1. CsNaMg2Bi2 (#99): r2SCAN+rVV10 volume 35.5 Å³ per atom